DFT results

| Crystal | Space group | Functional | Remark | Formation energy from the elements [eV/atom] |
|---|---|---|---|---|
| MgHg2Se3 | P-3m1, No. 164 | HSE06 | doubtful: it includes the strain energy of another functional's geometry | -0.48 |